Mo2NbSe8W [No. 8], neutral interstitial H atom (H_i), simulation box of 24 atoms / HSE06 / density of states N(E) averaged over approximately EF ± 0.4 eV: 0.240 states/eV per atom
AgIr2Mg6 [No. 164], Cd substituting for Mg (Cd_Mg) (next to 4 Ir and 10 Mg), 1-in-24 replacement / OFR2 / density of states N(E) averaged over approximately EF ± 0.4 eV: 0.388 states/eV per atom